Computed values

Na2MgSn in #194
functional: r2SCAN
formation energy E_f of the most favorable swap defect between two different elements: 0.76 eV

Nb2FeCo3 in #194
functional: r2SCAN
formation energy E_f of the most favorable swap defect between two different elements: 0.23 eV

B2 YIn in #221
functional: r2SCAN
formation energy E_f of the most favorable swap defect between two different elements: 1.63 eV

MnRh6Zn5 in #65
functional: r2SCAN
formation energy E_f of the most favorable swap defect between two different elements: 0.06 eV